Computed values

Cu7Ge3 (#12) | r2SCAN meta-GGA | average Bader volume of Cu: 11.7 Å3 | average Bader volume of Ge: 15.2 Å3
Na2H2P2O7·6H2O (#15) | r2SCAN+rVV10 | Bader partial charge averaged over Na sites: 0.89 e | Bader partial charge averaged over H sites: 0.63 e | Bader partial charge averaged over P sites: 3.87 e | Bader partial charge averaged over O sites: -1.42 e
YCs3F7 (#8) | r2SCAN meta-GGA | average electron effective mass: 7.20 m0
Na2Mn2(C2O4)3·2H2O (P21/c) | r2SCAN+U+rVV10 | band gap pressure coefficient: -113 meV/GPa | calculated band gap volume deformation potential: 2.81 eV | calculated hydrostatic deformation potential of the lowest direct gap (dE/d ln V): 2.68 eV | log-log slope of magnetic moment versus volume: 0.01 | K: 24.9 GPa
BaCu2SiSe3S (P1) | r2SCAN+rVV10 | V/N: 23.9 Å³/atom
La3Rh4Sn13 (Pm-3n) | r2SCAN meta-GGA | compression modulus: 90 GPa
PdSeS (#156) | r2SCAN+rVV10 | absorptive part of the interband relative permittivity at 3 eV: 10 | absorptive part of the interband relative permittivity at 5 eV: 3.1
SnCrRbTe3 (#11) | r2SCAN+rVV10 | electric field gradient (EFG) Vzz at rubidium nuclei: -3.32 ×10²¹ V/m² | asymmetry parameter of the electric field gradient at Rb: 0.04 | Rb quadrupolar coupling magnitude: 10.7 MHz | highest zero-field quadrupole resonance frequency of the Rb nuclei: 5.37 MHz | electric field gradient (EFG) Vzz at chromium nuclei: 0.57 ×10²¹ V/m² | asymmetry parameter of the electric field gradient at Cr: 0.64
FeOTe (#51) | r2SCAN+rVV10 | electric field gradient (EFG) Vzz at iron nuclei: 1.56 ×10²¹ V/m² | asymmetry parameter of the electric field gradient at Fe: 0.57 | electric field gradient (EFG) Vzz at oxygen nuclei: -4.79 ×10²¹ V/m² | asymmetry parameter of the electric field gradient at O: 0.02 | O quadrupolar coupling magnitude: 2.97 MHz | highest zero-field quadrupole resonance frequency of the O nuclei: 0.889 MHz
NaBe4SbO7 (P63mc) | r2SCAN meta-GGA | 5s-projected electron count per Sb site in the occupied bands: 0.7 | barycentre of the filled part of the Sb 5s band referenced to the valence band edge Ev: -8.18 eV | 5p-projected electron count per Sb site in the occupied bands: 1.1 | barycentre of the filled part of the Sb 5p band referenced to the valence band edge Ev: -4.82 eV | 2p-projected electron count per O site in the occupied bands: 5.1 | barycentre of the filled part of the O 2p band referenced to the valence band edge Ev: -2.66 eV
CsHI4 (#2) | r2SCAN+rVV10 | 5p-projected electron count per Cs site in the occupied bands: 6.0 | barycentre of the filled part of the Cs 5p band referenced to the valence band edge Ev: -7.57 eV | 1s-projected electron count per H site in the occupied bands: 0.7 | barycentre of the filled part of the H 1s band referenced to the valence band edge Ev: -4.67 eV | 5p-projected electron count per I site in the occupied bands: 5.2 | barycentre of the filled part of the I 5p band referenced to the valence band edge Ev: -1.52 eV
AgSbOSe (#4) | r2SCAN meta-GGA | Bader partial charge averaged over Ag sites: 0.30 e | Bader partial charge averaged over Sb sites: 1.66 e | Bader partial charge averaged over O sites: -1.28 e | Bader partial charge averaged over Se sites: -0.69 e